| Formula | Space group | Functional | Result |
|---|---|---|---|
| ThSiTe | #139 | r2SCAN+rVV10 | volume-normalized absorption cross section of a small nanosphere in water (400–700 nm) 8.4 μm²/μm³; volume-normalized absorption cross section of a small nanosphere in water (700–1350 nm) 8.1 μm²/μm³ |
| PtC<sub>8</sub>H<sub>12</sub>S<sub>4</sub> | #2 | HSE06 hybrid DFT | calculated VBM–CBM gap 0.67 eV |
| HfZrCo2Ir2Zn2 | P-4m2 | r2SCAN meta-GGA | hafnium 5d density of states at the Fermi energy per eV per hafnium atom 0.34; zirconium 4d density of states at the Fermi energy per eV per zirconium atom 0.33; cobalt 3d density of states at the Fermi energy per eV per cobalt atom 0.36; iridium 5d density of states at the Fermi energy per eV per iridium atom 0.22; zinc 3d density of states at the Fermi energy per eV per zinc atom 0.010 |
| CePo<sub>2</sub> | #129 | r2SCAN+rVV10 | Fermi-level density of states g(E<sub>F</sub>) in the presence of SOC 0.30 per eV per atom |
| SnCu<sub>2</sub>Y<sub>5</sub> | #140 | r2SCAN meta-GGA | total magnetic moment per atom 0.00 Bohr magnetons per atom |
| RbKRuBr6 | C2 | r2SCAN+rVV10 | m*<sub>DOS</sub> (electrons) 13 m₀; effective density of states in the conduction band at 300 K 1.2e+21 cm⁻³; spacing of the two lowest conduction bands in the spin channel of the CBM 0.00 eV; hole DOS effective mass 16 m₀; effective valence band density of states (300 K) 1.6e+21 cm⁻³; energy separation to the next valence band of the same spin 0.50 eV |
| MoTa<sub>4</sub>Ti | #12 | r2SCAN meta-GGA | L* 75; a* 4; CIELAB yellow-blue coordinate b* 0.00; chroma in the CIE L*a*b* colour space 4 |
| ZnNi<sub>3</sub>B | #194 | r2SCAN meta-GGA | Zn quadrupolar coupling constant C<sub>Q</sub> (absolute value) 8.86 MHz; highest zero-field quadrupole resonance frequency of the Zn nuclei 2.66 MHz; EFG tensor eigenvalue V<sub>zz</sub> for B 0.52 ×10²¹ V/m²; B quadrupolar asymmetry parameter η<sub>Q</sub> 0.00; B quadrupolar coupling constant C<sub>Q</sub> (absolute value) 0.509 MHz; highest zero-field quadrupole resonance frequency of the B nuclei 0.254 MHz |
| TmSeO<sub>3</sub>Cl | #62 | r2SCAN meta-GGA | m*<sub>DOS</sub> (electrons) 12 m₀; effective density of states in the conduction band at 300 K 9.8e+20 cm⁻³; splitting between the lowest and second-lowest conduction bands 0.00 eV; valence-band hole effective mass 3.6 m₀; hole DOS effective mass 6.9 m₀; effective valence band density of states (300 K) 4.5e+20 cm⁻³ |
| Pb₂TmSbO₆ | C2/c | r2SCAN meta-GGA | volume per atom 14.1 Å³ per atom |
| CaZrTeO6 | P312 | r2SCAN meta-GGA | shortest Te–O bond length 1.93 Å; shortest Zr–O bond length 2.10 Å; shortest Ca–O bond length 2.42 Å |
| RbGaSnF6 | P3 | r2SCAN meta-GGA | CBM effective mass 0.90 m₀ |
| Zn<sub>17</sub>ZrMg | #160 | r2SCAN meta-GGA | reflectance dip wavelength 670 nm; reflectivity at the dip wavelength 63 % |
| Ni5Cu6 | C2/m | r2SCAN meta-GGA | elastic modulus c<sub>11</sub> 300 GPa; elastic modulus c<sub>12</sub> 160 GPa; elastic modulus c<sub>13</sub> 95.9 GPa; elastic modulus c<sub>22</sub> 240 GPa; elastic modulus c<sub>23</sub> 160 GPa; elastic modulus c<sub>33</sub> 306 GPa |
| SrAs<sub>3</sub> | #12 | r2SCAN+rVV10 | EFG tensor eigenvalue V<sub>zz</sub> for Sr 3.33 ×10²¹ V/m²; Sr quadrupolar asymmetry parameter η<sub>Q</sub> 0.60; Sr quadrupolar coupling constant C<sub>Q</sub> (absolute value) 24.6 MHz; highest zero-field quadrupole resonance frequency of the Sr nuclei 3.97 MHz |
| TiZrTe<sub>4</sub> | #10 | r2SCAN+rVV10 | elastic modulus c<sub>46</sub> -5.6 GPa |
| Cu<sub>3</sub>IrNi<sub>12</sub> | #123 | r2SCAN meta-GGA | shortest Ni–Cu bond length 2.46 Å; nearest-neighbour spacing d(Ni–Ni) 2.47 Å; shortest Ni–Ir bond length 2.50 Å |
| NiAuSn | F-43m | r2SCAN meta-GGA | ε′(633 nm) -6.5; imaginary part of the dielectric function at 633 nm 14 |
| AlInPd<sub>2</sub>Ni<sub>2</sub>Ti<sub>2</sub> | #115 | r2SCAN meta-GGA | EFG tensor eigenvalue V<sub>zz</sub> for Al 0.44 ×10²¹ V/m²; Al quadrupolar asymmetry parameter η<sub>Q</sub> 0.00; Al quadrupolar coupling constant C<sub>Q</sub> (absolute value) 1.55 MHz; highest zero-field quadrupole resonance frequency of the Al nuclei 0.465 MHz |
| CrCeS<sub>3</sub> | #62 | r2SCAN meta-GGA | hole mass along the b-axis 2.3 m₀ |
| Ag8ZnGa6 | R-3 | r2SCAN meta-GGA | unscreened intraband plasma energy 4.45 eV; minimum unscreened plasma energy over polarizations 4.19 eV; ħω of the lowest plasmon 10.77 eV; plasmonic quality factor −ε<sub>1</sub>/ε<sub>2</sub> at 633 nm 0.80; absorptance averaged over the solar spectrum in the opaque limit 26 %; visible light transmittance of a 10 nm film 20 % |
| AlCuI<sub>2</sub>Cl<sub>2</sub> | #5 | HSE06 hybrid DFT | calculated smallest direct gap 4.21 eV; calculated fundamental gap including spin–orbit effects 4.03 eV; calculated E<sub>g</sub>^dir (with SOC) 4.11 eV |
| Na2TlIrCl8 | P2/m | r2SCAN+rVV10 | shortest Ir–Cl bond length 2.34 Å; shortest Tl–Cl bond length 2.54 Å; shortest Na–Cl bond length 2.67 Å |
| Ir<sub>5</sub>Ti<sub>4</sub>Mg | #123 | r2SCAN meta-GGA | L* 78; a* 2; CIELAB yellow-blue coordinate b* 0.00; chroma in the CIE L*a*b* colour space 2 |